Y2CaO4 (#227) was studied in r2SCAN+rVV10, averaged at 300 K, where its mean hole effective mass m_h* equals 1.98 mₑ.
Within r2SCAN+rVV10, monocalcium aluminate (#11) is found to have a magnetic moment of 0.0 μB per atom.